According to DFT-r2SCAN, CsCO2F (No. 11) has an electron DOS effective mass of 0.60 m₀, a conduction band effective density of states N_c at 300 K of 1.2e+19 cm⁻³, an energy separation to the next conduction band of 1.03 eV, a hole effective mass of 25 m₀, a density of states effective mass of holes of 19 m₀ and a hole effective density of states (Nv) at 300 K of 2.1e+21 cm⁻³. According to r2SCAN+rVV10, Rb3Y3HfS8 (No. 166) has an electron DOS effective mass of 0.66 m₀, a conduction band effective density of states N_c at 300 K of 1.4e+19 cm⁻³, an energy separation to the next conduction band of 0.26 eV, a hole effective mass of 0.90 m₀, a density of states effective mass of holes of 2.1 m₀ and a hole effective density of states (Nv) at 300 K of 7.7e+19 cm⁻³.